(0001) surface of α-quartz SiO2 bearing 9.7 geminal silanols per nm², band of the antisymmetric Si-O stretch of O bonded to two Si (one mode per cell) at the reacting site after the step O-H* + SiMe3(NMe2) → O-SiMe3* + HNMe2, 1.4 nm² supercell; rev-vdW-DF2 (remark: such values missed their lab check in r2SCAN+rVV10; the product may have lower forms); harmonic wavenumber 980 cm-1